[HSE06] BaTiP2 in R-3m: lowest ω_opt(Γ) (< 0 if imaginary) = 109.7 cm^-1
[r2SCAN+rVV10] ScTiAu4Al2 in P4/mmm: mean atomic volume = 17 Å3/atom